DFT results

| compound | symmetry | case | functional | remark | result |
|---|---|---|---|---|---|
| Al2AsSb | P3m1 | +2% uniaxial strain along [1-100], other dimensions held | PBE+D3 | - | CBM effective mass 0.20 m_e |
| PdNiSi2 | Pmn21, No. 31 | - | PET-OMat-S (machine-learned potential) | without LO-TO splitting | ω_max(Γ) 415 cm^-1 |
| CsRbClI | P4mm, No. 99 | biaxially strained by -3.6% in the (001) plane, cell otherwise fixed | DFT (LDA) | doubtful | orientationally averaged effective hole mass (harmonic average) 1.027 m_e |
| Ba2LaFe3O9 | P-3m1, No. 164 | under 10 GPa | DFT (LDA) | - | magnetic moment 0.60 μB per atom |